DFT results

PtZn2 (Fm-3m) by PET-OMat-S (machine-learned potential) → lowest optical phonon at the zone centre (negative if imaginary) 155.7 cm⁻¹